formula, space group, case, theory, remark, result
1T-SiTe2, P-3m1, on the lattice of AsTe2, HSEsol+SOC, doubtful, average electron speed at the Fermi level 6.962 10⁵ m/s
tetragonal Ir3Li, P4/mmm, cell parameters taken from Ir3Zn, r²SCAN, -, "average electron speed at the Fermi level 4.785 10⁵ m/s; orientationally averaged unscreened plasma frequency 6.385 eV; in-plane Drude plasma frequency 6.892 eV; intraband plasma frequency ωp (E ∥ c) 5.226 eV; ρ0λ averaged over transport directions 7.182 10⁻¹⁶ Ω m²; bulk resistivity × MFP, basal plane 6.414 10⁻¹⁶ Ω m²"
WZn2Ag, P4/mmm, -, DFT-LDA, doubtful, average electron speed at the Fermi level 7.634 10⁵ m/s
tetragonal MgZr2Zn, P4/mmm, -, GGA-PBEsol, doubtful, average electron speed at the Fermi level 3.615 10⁵ m/s